Calculated properties

| crystal | symmetry | method | phonon energy below which half of the resistivity at 77 K lies [meV] |
|---|---|---|---|
| CoNdSi$_{2}$ | Cmcm | r²SCAN | 10 |
| D022 Al$_{3}$Ta | - | r²SCAN | 19 |
| B$_{2}$CoW$_{2}$ | Immm | r²SCAN | 20 |
| PdSnTm | P-62m | r²SCAN | 9.5 |
| CuNi$_{3}$Si$_{2}$Sr$_{2}$ | P3m1 | r²SCAN | 16 |
| Zr2NiSi | P21/m | r²SCAN | 16 |
| AlHf$_{2}$ | I4/mcm | PBEsol + spin-orbit coupling | 9.7 |
| Ir$_{8}$Ni | I4/mmm | r²SCAN | 17 |
| PPd$_{5}$Sn | P4/mmm | PBEsol + spin-orbit coupling | 10 |
| HoRu₃B₂ | P6/mmm, hexagonal | r²SCAN | 8.0 |
| Sr2PdPt2 | Immm | r²SCAN | 9.7 |
| TaNbPt2 | Cmmm | PBEsol + spin-orbit coupling | 15 |